Simulation summary

A Zn atom (bonded to 5 O; 3.77 Å from the defect) at an O vacancy holding one H (charge -1; as H on metal; the missing O was bonded to 3 In; nearest metals In at 1.6 Å, In at 2.1 Å, In at 2.2 Å, Ga at 2.9 Å and Ga at 3.5 Å) in non-crystalline InGaZnO4 formed by cooling at 3 kelvin per picosecond was studied in r²SCAN (remark: such values missed their lab check; a learned potential made the glass; metals trap two of the electrons, and in HSE06 such forms are almost never as stable as charge +1), where its ⁶⁷Zn NQCC (C_Q) equals 21.2 MHz and its EFG asymmetry parameter η equals 0.67.